Simulation summary

HfZrO4 (Pc), N on O's site next to N on O's site, polar orthorhombic phase, Hf and Zr in alternate (001) planes, charge +1, spin 1/2, on the O site with 1 Hf and 2 Zr at a mean 2.11 Å and the O site with 1 Hf and 2 Zr at a mean 2.11 Å, about C1 symmetry, nucleus: N with 1 N at 1.36 Å, 1 Zr at 2.06 Å and 1 Hf at 2.16 Å, part of the defect and with the most spin
functional: HSE06
isotropic hyperfine parameter A_iso of ¹⁴N: 19.7 MHz
nitrogen-14 anisotropic hyperfine parameter (A∥ − a)/2: 27.7 MHz
¹⁴N NQCC: -4.34 MHz
quadrupolar asymmetry parameter ηQ: 0.24
spin density integrated over the atom's Voronoi cell: 0.552 electrons
site-projected net spin of s character (PAW sphere): 0.014 electrons

Si, Cl–Sn complex (Cl_i–Sn_Si), net spin moment: 0 μB for charge +1, 1 μB for charge 0
functional: HISS
remark: the pair isn't bound at some charges; one vibration describes it poorly; such values missed their lab check
Huang–Rhys factor S for relaxation in charge state +1 from the geometry of charge state 0: 18
effective harmonic phonon energy of the q = +1 potential energy curve in the +1/0 configuration coordinate diagram: 14 meV
effective harmonic phonon energy of the q = 0 potential energy curve in the +1/0 configuration coordinate diagram: 11 meV
PL FWHM (0 K, hole capture, initial charge 0): 0.11 eV

Ru(C2H5)Cp(CO)2_ads → Ru(C2H4)Cp(CO)2_ads + H_ads on Ru(0001) precovered with 7.5 nm⁻² NH, slab cell with a surface area of 1.59 nm²
functional: harmonic transition-state theory on optB88-vdW//rev-vdW-DF2
remark: the same calculation in rev-vdW-DF2 missed its lab check on clean surfaces' barriers; the layer has a lower arrangement that the search missed; may be too fast, as any rise to the separated fragments isn't counted
log10 of the forward rate constant in s⁻¹ at 200 °C: 0.3
log10 of the forward rate constant in s⁻¹ at 300 °C: 2.4
log10 of the forward rate constant in s⁻¹ at 400 °C: 3.8

bixbyite Y2O3, Zr–Ge complex (Zr_Y–Ge_Y), charge +1, spin 1/2, on the Y site with 6 O at a mean 2.28 Å and the Y site with 6 O at a mean 2.28 Å, about C1 symmetry, nucleus: O with 3 Y at 2.23 to 2.26 Å and 1 Ge at 2.46 Å, 2.46 Å from the atom with the most spin
functional: r²SCAN on HSE06 geometries
remark: this charge is never the stable one
¹⁷O quadrupolar coupling constant CQ: -1.58 MHz
spin density integrated over the atom's Voronoi cell: 0.099 electrons

HfSiO4 (I41/amd), Ti on Hf's site, charge -1, spin 1/2, about D2d symmetry, nucleus: Ti with 8 O at 2.12 to 2.27 Å, part of the defect and with the most spin
functional: r²SCAN on HSE06 geometries
spin density integrated over the atom's Voronoi cell: 0.921 electrons

gaseous MoCp(CO)3, name: tricarbonyl(cyclopentadienyl)molybdenum
functional: binary-encounter-Bethe (BEB) theory on G0W0 levels//ωB97X-D3(BJ)
remark: not checked against measurements
total electron ionization cross section at 8 eV: 0.0964 Å²
total electron ionization cross section at 10 eV: 1.08 Å²
total electron ionization cross section at 12 eV: 2.49 Å²
total electron ionization cross section at 15 eV: 4.68 Å²
total electron ionization cross section at 20 eV: 10.0 Å²
total electron ionization cross section at 30 eV: 18.1 Å²

monoclinic HfO2 (P21/c), F–Ca complex (F_i–Ca_Hf), total magnetic moment 1 μB for q = -2 and 0 μB for q = -3, metastable configuration at q = -3
functional: HSE06
remark: one charge is never the lowest (negative U); such energies were too low in their lab check
vertical transition energy for radiative electron capture, initial charge state -2: 1.55 eV
vertical electron photoionization energy of the defect in charge state -3: 4.91 eV

monoclinic ZrO2, Si–N complex (Si_Zr–N_O), ground-state configuration in each charge state
functional: HSE06
remark: the supercell may bias an open shell's anisotropy; not checked against measurements
minimum principal component of the elastic dipole tensor, charge state +2, Fermi level at the valence band maximum (positive for expansion): -8.8 eV
middle principal elastic dipole moment at charge +2, Fermi level at VBM (sign convention: positive expands the crystal): 4.7 eV
maximum eigenvalue of the elastic dipole tensor Pij for q = +2 and EF = E_VBM (positive = expansive): 15.2 eV

MgF2(110), reaction Mg* + 2 F* + 2 CH3OH(g) → Mg vacancy + Mg(OCH3)2(g) + 2 HF(g) at a top Mg atom (originally bonded to 5 F), 1.58 nm² cell
functional: RPBE//r²SCAN+rVV10
remark: r2SCAN+rVV10 missed its lab check on which materials etch
overall reaction energy, normalized per atom removed: 5.81 eV

bimolecular gas-phase exchange MoBr4 + SiCl4 → MoBr3Cl + SiBrCl3
functional: ωB97X-D3(BJ)
newly formed Mo–Cl bond distance in product 1: 2.22 angstrom
Mayer bond order of the new Mo-Cl bond in the first product: 1.13
Hirshfeld atomic charge of molybdenum in product 1: 0.52 e
Si-Br bond length in the second product (bond formed by the reaction): 2.18 angstrom
Mayer bond index for the Si-Br bond formed in the second product: 1.25
Hirshfeld charge at the Si center of the second product: 0.32 e

GaAs(110) with one OH on each top Ga and one H on each top As, etch step *Ga + *OH + HF(g) + NH3(g) → *Ga-F + H2O(g) + NH3(g) (HF turning OH into H2O, with NH3 as the proton's relay), 1.35 nm² slab cell
functional: r²SCAN+rVV10
remark: not checked against measurements; the surface is metastable, as it has a lower form
total adsorption energy of both molecules before reaction, negative if bound: -1.39 eV
reaction energy from the separated reactants to the separated products: -0.40 eV
reaction energy before product desorption, relative to the separated reactants: -1.70 eV
total desorption energy of both gaseous products: 1.30 eV

near-interface O vacancy with 2 N substituted for 2 O beside it, for amorphous Al2O3 on amorphous InGa3Zn2O8, 0.3 Å into the a-InGa3Zn2O8 from interface 1
functional: HSE06
remark: one site in one model; includes a wider rearrangement of the stack; a lower structure may be missing; involves a charge at which two N have bonded as N2 or its anion; the defect moves or rebonds away from this site; an unsure charge correction; not checked against measurements
passivation energy relative to N2 and O2 molecular reservoirs (negative = exothermic), EF at midgap of amorphous InGa3Zn2O8: 6.48 eV

intermediate in the aqueous oxidation of the Si-Si bond of Si(OH)3-SiF3 (a cluster model of silicon) by peracetic acid, 3 further explicit waters, etchant at 1 mol/L, multistep oxidation; at this point: with the bond whole
functional: B3LYP-D4/C-PCM
Si(central)–Si(leaving) bond length: 2.367 angstrom

Ni(CH3CH(CH2)NCHCHNCH(CH3)CH3)(iPr-dad) adsorbed on Al-terminated NiAl(100), iPr-dad: 1,4-diisopropyl-1,4-diazabutadiene
functional: RPBE//rev-vdW-DF2
remark: the same calculation in rev-vdW-DF2 missed its lab check
formation energy taking Ni(s), CH4(g), NH3(g) and H2(g) as the reference states: 16.58 eV

β-Ga2O3, Ti–In complex (Ti_Ga–In_Ga), +1 charge state, on the gallium site with 6 oxygen neighbors between 1.94 and 2.07 Å
functional: r2SCAN
q_Bader(Ga) averaged over 2 atoms 4.3 Å from the defect center: 1.92 e
q_Bader(Ga) averaged over 2 atoms 4.6 Å from the defect center: 2.00 e

S diffusion along the Σ13 (320)[001] symmetric tilt grain boundary in fcc Cu
functional: RPBE
remark: the same calculation in r2SCAN missed its lab check
migration barrier of the S_Cu–V_Cu complex in the [001] direction: 0.57 eV
migration barrier of the S_Cu–V_Cu complex in the [2-30] direction: 1.08 eV

gallium nitride GaN, Sc–Mn complex (Sc_Ga–Mn_Ga), charge 0, spin 2, about Cs symmetry, nucleus: N with 3 Ga at 1.95 Å and 1 Mn at 2.04 Å, 2.04 Å from the atom with the most spin
functional: PBEsol on HSE06 geometries
isotropic hyperfine parameter A_iso of ¹⁴N: 3.62 MHz
nitrogen-14 anisotropic hyperfine parameter (A∥ − a)/2: 0.73 MHz
¹⁴N NQCC: -1.09 MHz
spin density integrated over the atom's Voronoi cell: 0.093 electrons

MFM capacitor at V = 0 (film: Pca21 HfO2 (001), both electrodes: W (110)), single-domain ferroelectric 10 cation planes thick, misfit taken up by straining bcc W, abrupt interfaces, taking P = 0 for cubic fluorite
functional: r²SCAN+rVV10
remark: not checked against measurements
second in-plane principal strain ε2 of the electrode lattice-matched to the film (tension positive): -0.1 %
highest eigenvalue of the in-plane strain tensor of the electrode matched to the film (tension positive): 1.7 %

4H-SiC, H–Cl complex (H_i–Cl_C), at the k site of C, total magnetic moment 0 μ_B for q = +2 and 1 μ_B for q = +1
functional: HISS
remark: such values missed their lab check
E_rel (q = +2, from the q = +1 geometry): 0.80 eV
Huang–Rhys factor S for relaxation in charge state +2 from the geometry of charge state +1: 15
effective harmonic phonon energy of the q = +2 potential energy curve in the +2/+1 configuration coordinate diagram: 50 meV
E_rel (q = +1, from the q = +2 geometry): 0.49 eV
Huang–Rhys factor S for relaxation in charge state +1 from the geometry of charge state +2: 9.8
effective harmonic phonon energy of the q = +1 potential energy curve in the +2/+1 configuration coordinate diagram: 45 meV

magnesium oxide MgO, vacancy–F complex (V_Mg–F_O), charge +1, spin 1, about Cs symmetry, nucleus: O with 5 Mg at 2.13 to 2.24 Å, 2.96 Å from the atom with the most spin
functional: r²SCAN on HSE06 geometries
remark: HSE06, which gave the structure, may spread the hole too far
¹⁷O quadrupolar coupling constant CQ: -10.1 MHz
spin density integrated over the atom's Voronoi cell: 0.569 electrons

the gas-phase dissociation SiCl3(iPr-amd) → SiCl2(iPr-amd) + Cl, iPr-amd: N,N'-diisopropylacetamidinato
functional: r²SCAN-D4//ωB97X-D3(BJ)
remark: not checked against measurements
bond strength (BDE, 0 K): 4.36 eV

N on O's site in amorphous Ga-Zn oxide (Ga:Zn = 2:1), mean over sites
functional: r2SCAN
remark: a learned potential made the glass; not checked against measurements, and a related check on crystals missed
ε(+/-) − Ev: 0.68 eV

amorphous indium gallium oxide with an atomic In:Ga ratio of 2:1, O atom (bonded to 3 In and 1 Ga; 3.27 Å from the defect) at an O vacancy (charge 0; the missing O was bonded to 4 In; nearest metals In at 1.6 Å, In at 2.2 Å, In at 2.2 Å, In at 2.6 Å and In at 3.6 Å)
functional: LAK on r²SCAN geometries
remark: such values missed their lab check; a learned potential made the glass; the sign means little, as η is near 1
C_Q (e²qQ/h) of ¹⁷O: 0.86 MHz

Ge interstitial in a-La2O3, ensemble mean over amorphous models, lowest-energy site in each
functional: r²SCAN+rVV10 on r²SCAN geometries
remark: not checked against measurements; a learned potential made the glass
ε(4+/2+) − Ev: 1.59 eV